compound & space group & case & method & remark & surface formation energy [J m-2] \\
\hline
HfSb$_{2}$ & I4/mcm, No. 140 & (1 0 1) face, film 4.5 angstroms in thickness & optB88-vdW & doubtful: it includes the strain energy of another functional's geometry & 1.0 \\
TaVB$_{4}$ & P6/mmm, No. 191 & (11$\bar{2}$0) face, film 6.1 angstroms in thickness & PET-OMat-S (machine-learned potential) & - & 2.9 \\
Rb$_{2}$PdH$_{4}$ & P4$_{2}$/mnm, No. 136 & (1 0 0) face, film 14.5 angstroms in thickness & WC & doubtful: it includes the strain energy of another functional's geometry & 0.2 \\
Y3Pt2AgIn3 & P-62m & (10-10) surface, 20.0 Å film & r²SCAN+rVV10+SOC & - & 1.7 \\
Ag$_{3}$Te & I4/mmm, No. 139 & (1 0 0) face, film 8.5 angstroms in thickness & r²SCAN & - & 0.5 \\
TaRuCu2 & I4/mmm & (100) surface, 9.1 Å film & r²SCAN & - & 2.6 \\
Ru$_{5}$Rh & R32, No. 155 & (10$\bar{1}$0) face, film 5.4 angstroms in thickness & HSE06 & doubtful: it includes the strain energy of another functional's geometry & 3.6 \\
AlSnS$_{2}$ & I4/mcm, No. 140 & (1 0 0) face, film 11.7 angstroms in thickness & PET-OMat-S (machine-learned potential) & - & 0.1 \\
CaAu$_{2}$In$_{2}$ & I4/mmm, No. 139 & (1 0 0) face, film 4.3 angstroms in thickness & HSE06 & doubtful: it includes the strain energy of another functional's geometry & 0.7 \\
Mo$_{3}$Cr & P4/mmm, No. 123 & (1 1 0) face, film 8.7 angstroms in thickness & PBEsol & - & 3.1 \\
BeZnTe$_{2}$ & P3m1, No. 156 & (11$\bar{2}$0) face, film 4.1 angstroms in thickness & PBEsol+D3(BJ) & doubtful: it includes the strain energy of another functional's geometry & 0.5 \\
Hf5C4N & I4/m & (001) surface, 4.6 Å film & HSE06 & doubtful: it includes the strain energy of another functional's geometry & 2.0 \\
D03 Ta$_{3}$W & Fm$\bar{3}$m, No. 225 & (1 1 0) face, film 6.9 angstroms in thickness & HSE12 & doubtful: it includes the strain energy of another functional's geometry & 3.0 \\
La$_{2}$NiAu$_{2}$ & C2/m, No. 12 & (0 1 0) face, film 4.0 angstroms in thickness & PET-OMat-S (machine-learned potential) & - & 0.9 \\
NbMn$_{2}$ & P6$_{3}$/mmc, No. 194 & (10$\bar{1}$0) face, film 12.4 angstroms in thickness & SevenNet-l3i5 (machine-learned potential) & - & 2.2 \\
Hf6Fe5Ni & Immm & (001) surface, 6.6 Å film & PBEsol & - & 2.5 \\